First-principles data

Interstitial H in zinc-blende GaAs (F-43m) (charge 0, spin 1/2, about C3v symmetry, nucleus: As with 4 Ga at 2.43 to 2.45 Å, 4.58 Å from the atom with the most spin, mean of 3 alike) was studied in r²SCAN on HSE06 geometries (remark: this charge is never the stable one), where its arsenic-75 quadrupolar coupling constant C$_{Q}$ equals -13.4 MHz and its site spin magnetisation (Voronoi-cell integration) equals 0.030 electrons.